First-principles data

formula & system & functional & remark & change in transition-state energy from the clean surface, with both energies relative to the gas [eV] \\
\hline
reaction Si$_{3}$H$_{8}$* → SiH$_{3}$SiHSiH$_{3}$* + H* on Co/Si-terminated CoSi(100) precovered with 1.9 (EtCp) per nm² & 1.56 nm² of surface per periodic cell & r2SCAN+rVV10//rev-vdW-DF2 & the same calculation in rev-vdW-DF2 missed its lab check on clean surfaces' barriers; the barrier may be too high, as the path starts above the reactants' lowest state; the slab's lower magnetic state isn't used; the clean surface's cell may differ in width; the clean surface's value is doubtful & 0.87 \\